BaSbSe2F (No. 2) by a photodiode's simulation (drift-diffusion, with HSE06's gap and carriers and r2SCAN+rVV10's spectrum) -> bandwidth-efficiency product 0.00 GHz
K2CeCu2S4 (No. 12) by a photodiode's simulation (drift-diffusion, with HSE06's gap and carriers and r2SCAN's spectrum) -> bandwidth-efficiency product 0.00 GHz, quantum efficiency under 850 nm illumination 0.00 %
AlSiCN (P3m1) by a photodiode's simulation (drift-diffusion, with HSE06's gap and AMSET on r2SCAN's bands) -> bandwidth-efficiency product 0.00 GHz, quantum efficiency under 405 nm illumination 0.00 %
perovskite SmScO3 by a photodiode's simulation (drift-diffusion, with HSE06's gap and AMSET on r2SCAN's bands) -> bandwidth-efficiency product 0.00 GHz, quantum efficiency under 266 nm illumination 0.00 %
BaYAgSe3 (No. 63) by a photodiode's simulation (drift-diffusion, with HSE06's gap and carriers and r2SCAN+rVV10's spectrum) -> bandwidth-efficiency product 0.00 GHz, quantum efficiency under 850 nm illumination 0.00 %
ZrSe3 (No. 11) by a photodiode's simulation (drift-diffusion, with HSE06's gap and carriers and r2SCAN+rVV10's spectrum) -> bandwidth-efficiency product 0.00 GHz
GeO2 (No. 43) by a photodiode's simulation (drift-diffusion, with HSE06's gap and AMSET on r2SCAN's bands) -> bandwidth-efficiency product 0.00 GHz, quantum efficiency under 248 nm illumination 0.00 %
orthorhombic BaSiO3 by a photodiode's simulation (drift-diffusion, with HSE06's gap and AMSET on r2SCAN's bands) -> bandwidth-efficiency product 0.00 GHz, quantum efficiency under 193 nm illumination 0.00 %
orthorhombic MgSiN2 (Pna21) by a photodiode's simulation (drift-diffusion, with HSE06's gap and AMSET on r2SCAN's bands) -> bandwidth-efficiency product 0.00 GHz, quantum efficiency under 248 nm illumination 0.00 %
InSbSe (No. 6) by a photodiode's simulation (drift-diffusion, with HSE06's gap and carriers and r2SCAN+rVV10's spectrum) -> bandwidth-efficiency product 0.00 GHz, quantum efficiency under 850 nm illumination 0.00 %
CdSbS2Br (No. 12) by a photodiode's simulation (drift-diffusion, with HSE06's gap and carriers and r2SCAN+rVV10's spectrum) -> bandwidth-efficiency product 0.00 GHz
NaAsS2 (No. 14) by a photodiode's simulation (drift-diffusion, with HSE06's gap and AMSET on r2SCAN's bands) -> bandwidth-efficiency product 0.00 GHz, quantum efficiency under 670 nm illumination 0.00 %
K2WSe4 (No. 62) by a photodiode's simulation (drift-diffusion, with HSE06's gap and carriers and r2SCAN+rVV10's spectrum) -> bandwidth-efficiency product 0.00 GHz